First-principles data

Crystal, Symmetry, Functional, Atomic volume [Å³/atom]
YInSe2, R-3m, r2SCAN+rVV10, 28